Simulation summary

compound & system & functional & remark & adsorption energy (negative if bound) [eV] \\
\hline
Hf(OMe)4 adsorbed on amorphous SiO2 with 4.1 F per nm² & coverage 0.69 per nm², intact & rev-vdW-DF2//r²SCAN+rVV10 & not checked against measurements; one small patch, and a learned potential made the glass; counts from the monomer, though the vapour can be largely dimers; the surface is metastable, as it has a lower form; at best metastable, as a reacted form is lower in r2SCAN+rVV10 & -1.04 \\